First-principles data

Within rev-vdW-DF2, PbGeAs4Te8 in Cm is found to have a mixing enthalpy with respect to R3m GeAs2Te4 and R3m PbAs2Te4 of 3.034 meV/atom.